Calculated properties

rVV10 gives Ga2TeSe4 [No. 12] (remark: doubtful: the cell and its end members may not have kept one structure) an energy of mixing ΔE_mix (reference states: Ga2Se5 and Ga2Te5, both in space group C2/m) of -55.02 meV atom⁻¹. r2SCAN+D3(BJ) predicts that Ga2Te4Se [C2/m] (remark: doubtful: the cell and its end members may not have kept one structure) has an energy of mixing ΔE_mix (reference states: Ga2Se5 and Ga2Te5, both in space group C2/m) of 61.00 meV atom⁻¹.